First-principles data

crystal, symmetry, theory, offset of the lowest direct gap above the band gap computed with DD-r²SCANH [eV]
CsV3O8 (cesium trivanadate), #11, DD-r2SCANH with spin-orbit coupling, 0.12